First-principles data

With N12, we obtain for AuBiS2 (R-3m, #166) (under biaxial strain of +0.75% in the (0001) plane) a cell volume per atom of 28.6 Å³/atom.
Calculations on LaAg2Al2 (I4/mmm, #139) (at a pressure of 1.5 GPa) with HSEsol yield a cell volume per atom of 20.7 Å³/atom.
With GGA-PBEsol, we obtain for TaNbMo2 (Pm) a cell volume per atom of 16.3 Å³/atom.
Calculations on GaVO4 (Cmcm, #63) with vdW-DF3-opt1 yield a cell volume per atom of 11.5 Å³/atom.